DFT results

- silanol-terminated SiO2 (α-cristobalite, (101) face) with 4.9 single ≡Si–OH sites per nm², C atom (in C11H24N3Zr; bonded to 3 H and N; one of 6 alike) of reacted ZrCp(NMe2)3 (turned into C11H24N3Zr (with H from the slab, on O)), 0.61 nm⁻² coverage: PBEsol ΔSCF on r2SCAN+rVV10 geometries (remark: not checked against measurements; other products may be lower) C 1s core-level shift relative to C bonded to 3 H and N in gas-phase ZrCp(NMe2)3 0.21 eV
- c-boron monophosphide, boron-site zirconium: HSE06 (remark: unreliable, as a larger cell changes the relaxation energy greatly; this method missed its lab check on levels) relaxation energy for hole capture in charge state 0 0.58 eV